First-principles data

| compound | symmetry | case | method | calculated VBM–CBM gap [eV] |
|---|---|---|---|---|
| orthorhombic In2GaSb3 | Imm2 | (010) facet, d_slab = 13.8 Å | PW91 | 0.3 |